With PBE+rVV10L, we obtain for trigonal Al6InCd2Sr3Sb3 (P31m, no. 157) (remark: doubtful: it includes the strain energy of another functional's geometry) an energy of mixing ΔE_mix (reference states: SrInAl2Sb and SrCdAl2Sb, both in space group P3m1) of 3.951 meV atom⁻¹.